Simulation summary

rhombohedral NaLiClBr (space group R3m) by PBE+D3(BJ) (remark: doubtful) => orientationally averaged effective hole mass (harmonic average) 1.036 m₀
rhombohedral Tl3AsS3 (space group R3m), at 0.5 GPa by GLLB-SC => orientationally averaged effective hole mass (harmonic average) 0.447 m₀